DFT-r2SCAN gives Zn at the Σ11 (113)[1-10] symmetric tilt grain boundary in bcc Mo (substituting on the most open Mo site, one solute atom per 0.99 nm²) (remark: this method missed its lab check) an E_seg vs. substitutional solute in bulk Mo (E_seg < 0: segregation favored) of -0.41 eV.